Task: estimate the HSE06 hybrid DFT result for H interstitial near the a-Al$_2$O$_3$/β-Ga$_2$O$_3$(-201) interface (4.3 Å into the β-Ga2O3 from interface 1, bonded to 1 O at charge +1, bonded to 2 Ga at charge -1) (remark: one site in one model; shallow levels aren't counted).
Answer: stable charge across the gap of β-Ga2O3 1 e